With hybrid DFT (HSE06), we obtain for La2ScAlO6 in R-3 a calculated band gap of 6.22 eV.
With WC, we obtain for an AuCu3-type YSn3(1 1 1) slab (13.4 Å film) a calculated band gap of 0.00 eV.
With DFT-PBE, we obtain for orthorhombic AlIn3As2Sb2 in Fmm2, orthorhombic a calculated band gap of 0.00 eV.
With DFT (LDA), we obtain for Ta2NbW3 in Pm a calculated band gap of 0.00 eV.
With HSEsol, we obtain for orthorhombic SrSnO3 in Imma, orthorhombic a calculated band gap of 3.33 eV. Experiment gives SrSnO3 (Pnma) a band gap of 4.16 eV.
Calculations on a 2D sheet of BiOBr with PBE0@PBE yield a calculated band gap of 4.05 eV.
Calculations on tetragonal InGa5Al2P8 in I-4, tetragonal with DFT-PBEsol yield a calculated band gap of 1.49 eV.
With DFT (LDA), we obtain for a 2D sheet of orthorhombic In2PBr in Pmn2_1, orthorhombic (1 layer) (remark: doubtful: the gap is so narrow that the bands may be crossed or inverted) a calculated band gap of 0.14 eV.